Computed values

Within r²SCAN, Sc7Ni2Te2(010) in Imm2 is found to have a specific surface energy of 0.89 J m-2.
Hg8Cd3RuTe12(111) in P1 was studied in r²SCAN, where its specific surface energy equals 0.24 J m-2.
Within r²SCAN, Ti10O13(205) in C2/m is found to have a specific surface energy of 1.05 J m-2.
MnRhAs(11-21) in P-62m was studied in r²SCAN, where its specific surface energy equals 1.05 J m-2.